Simulation summary

Q: What does HSE06 give for P substituting for S (site 2 of 4) in Cd8S4SeTe3 (space group Pm) (1 in 8)?
A: The ΔE_sub is 2.28 eV.

Q: What does HSE06 give for Ca8As4BrClI2 (space group P2/m)?
A: The mean interatomic distance between bromine and its 6 nearest neighbouring atoms is 3.222 Å and the mean interatomic distance between chlorine and its 6 nearest neighbouring atoms is 3.194 Å.